{"formula": "Mn2SrBa2O8", "sg": "R-3m", "case": "-0.75% biaxial strain parallel to (0001)", "xc": "DFT-PBEsol", "calculated energy gap [eV]": 1.01}